Calculated properties

In2PAs (R3m) (+3% biaxial strain in the (0001) plane) was studied in DFT (PBEsol), where its a-axis lattice constant equals 4.358 angstrom, its cell length c equals 81.48 angstrom, its mass per unit volume equals 4.988 g/cc, its ⟨dNN⟩ equals 2.594 angstrom, its distance from phosphorus to the closest atom in its first coordination shell equals 2.554 angstrom and its d_max from P to its first coordination shell equals 2.625 angstrom.
Within DFT (PBEsol), a 2D sheet of FePS3 (iron phosphorus trisulfide) (remark: doubtful) is found to have a magnetic moment of 0.6 μ_B/atom.
PbGe3Se2Te2 (C2/m, monoclinic) was studied in DFT (PBEsol), where its average volume per atom equals 25 Å³/atom.
A 2D sheet of As2S3 (arsenic trisulfide) was studied in r2SCAN meta-GGA, where its EA equals 4.6 eV.